| formula | space group | method | formation energy [eV per atom] |
|---|---|---|---|
| Pt4SiGe3 | Pmm2 | r2SCAN | 0.3 |
| IrAuSe$_{2}$ | R$\bar{3}$m | r2SCAN | -0.3 |